Simulation summary

| formula | space group | system | theory | remark | result |
|---|---|---|---|---|---|
| CoPtNi$_{3}$ | R3m | (11$\bar{2}$0) face, 3.9 Å slab | DFT-LDA | - | net moment 0.89 μB/atom |
| IrAl$_{6}$Si$_{2}$ | P$\bar{6}$2m | - | HSE | doubtful: it includes the strain energy of another functional's geometry | energy of formation -0.33 eV/atom |
| Sr$_{2}$Sc$_{2}$Ag$_{2}$TeSe$_{5}$ | Cm | - | r²SCAN | - | mean electron mass 0.83 m_e |
| BaAl$_{3}$GaO$_{7}$ | P6$_{3}$ | - | HSE | - | bulk modulus 163 GPa |
| Ca$_{2}$PdNi$_{3}$As$_{4}$ | P$\bar{4}$m2 | neutral $\mathrm{V_{Ni}}$ (4-fold site), simulation box of 30 atoms | r²SCAN | - | density of states within about 0.4 eV of the Fermi level 0.498 states/eV per atom |
| Ge6Si5C3 | Cm | B substituting for C (next to 4 Ge), 1 in 6 | r²SCAN | - | lattice constant a 25.84 Å; lattice constant b 3.533 Å; lattice constant c 5.229 Å; mean distance from the doped site to its 4 nearest neighbours 2.099 Å; change in volume per atom 0.534 % |
| VFe2SnPb2 | Amm2 | - | r²SCAN | - | mean distance from Pb to its 6 nearest neighbours 2.797 Å |
| Pt5Sn2 | P4/mmm | - | rev-vdW-DF2 | - | density of states within about 0.4 eV of the Fermi level 0.282 states/eV per atom |
| Pt$_{5}$Ag$_{3}$ | Cm | neutral $\mathrm{O_{i}}$, simulation box of 32 atoms | HSE03 | - | density of states within about 0.4 eV of the Fermi level 0.550 states/eV per atom |
| AuGaTe$_{2}$ | Ibam | sheet, 1L | SCAN | - | mean electron mass 0.21 m_e |
| ZrPd2Au | I4/mmm | - | HSE | - | calculated band gap 0.00 eV |
| LaRuSn | - | (001) film, about 10 Å thick (on the ordered crystal's own axes), with Y for the outermost La | GGA-PBEsol | - | density of states within about 0.2 eV of the Fermi level 0.721 states/eV per atom |
| CuZnCr4S8 | I-4m2 | neutral Cu-on-Cr antisite, 28-atom cell | PBEsol+DMFT | - | largest lasting moment of a d shell in the paramagnet 2.985 μB; largest instantaneous moment of a d shell 3.236 μB |
| SrGaAlS$_{4}$ | P4/nbm | $\mathrm{Sn_{Al}}$, site fraction 1/4 | HSE | - | calculated widest gap near the Fermi level 2.449 eV; calculated gap between filled and empty levels 0.925 eV; net spin moment of the cell 1 μB; largest spin moment on one atom 0.213 μB |
| CuO$_{2}$F$_{2}$ | C2/m | - | SevenNet-0+D3(BJ) (machine-learned potential) | - | shear modulus (Hill average) 8.28 GPa; Young's modulus (Hill average) 21.31 GPa; Poisson's ratio (Hill average) 0.287 |
| HfGe2Si3N8 | R-3m | neutral Si-on-Ge antisite, 28-atom cell, from the pure elements | HSE | - | defect formation energy -1.84 eV |
| Li$_{2}$TeCl$_{6}$ | P$\bar{3}$1m | neutral $\mathrm{V_{Li}}$, vs. pure elements, 27 atoms/cell | DFT-LDA | doubtful: it includes the strain energy of another functional's geometry | defect formation energy 4.40 eV |
| silver monofluoride | P6$_{3}$/mmc | (10$\bar{1}$0) face, 10.6 Å slab | DFT-LDA | - | density of states within about 0.2 eV of the Fermi level 0.205 states/eV per atom |
| BaLaFeO4 | I4mm | (100) surface, 9.4 Å film | HSE | doubtful: it includes the strain energy of another functional's geometry | surface energy 0.85 J/m2 |
| La$_{2}$Pt$_{6}$Ga | C2/m | - | rMS-RPBEl | doubtful: it includes the strain energy of another functional's geometry | energy of formation -0.95 eV/atom |
| TiAg$_{3}$Zn$_{12}$ | P4/mmm | - | HSE | - | density of states within about 0.4 eV of the Fermi level 0.237 states/eV per atom |
| η-AuSn4 | Ccce | (001) surface, 13.0 Å film | r²SCAN | - | surface energy 0.47 J/m2 |
| Sr2CdO3 | Immm | neutral Cu interstitial, 30-atom cell | PBEsol+U+D3(BJ) | - | calculated widest gap near the Fermi level 1.774 eV; calculated gap between filled and empty levels 0.000 eV |
| Pd$_{5}$Cu$_{4}$ | I4/mmm | (101) face, 10.1 Å slab | MEAM (force field) | - | surface energy 1.50 J/m2 |
| Ti$_{3}$SiO$_{8}$ | P2/m | neutral $\mathrm{V_{O}}$ (site 2 of 4), simulation box of 48 atoms | HSE | - | calculated widest gap near the Fermi level 2.246 eV; calculated gap between filled and empty levels 0.814 eV; net spin moment of the cell 2 μB; largest spin moment on one atom 0.417 μB |
| ZrTaIr$_{2}$ | P4/mmm | - | r²SCAN | - | lattice constant a 2.991 Å; lattice constant c 7.523 Å |
| ditantalum silicide | Pnma | $\mathrm{Ti_{Ta}}$ (10-fold site), site fraction 1/16 | r2SCAN+rVV10 | - | density of states within about 0.4 eV of the Fermi level 0.318 states/eV per atom |
| TaCo$_{2}$NiSi$_{5}$ | P3m1 | - | PET-OMat-S (machine-learned potential) | - | elastic constant C44 71.32 GPa; Poisson's ratio (Hill average) 0.301; longitudinal speed of sound in a polycrystal 6.188 km/s; transverse speed of sound in a polycrystal 3.303 km/s; elastic Debye temperature 459.2 K |
| Mo2Al | P-3m1 | neutral Al-on-Mo antisite, 27-atom cell, Al-rich | OFR2 | doubtful: it includes the strain energy of another functional's geometry | defect formation energy -0.22 eV |
| Ru$_{5}$PdGa$_{5}$Pb | C2 | dopants on nearby sites | HSE | - | density of states within about 0.4 eV of the Fermi level 0.265 states/eV per atom |
| tungsten digermanide | Pnma | (001) face, 12.8 Å slab | r²SCAN | - | work function 4.07 eV |
| Th3P4-type La$_{3}$Se$_{4}$ | - | - | r²SCAN | - | density of states within about 0.4 eV of the Fermi level 0.717 states/eV per atom |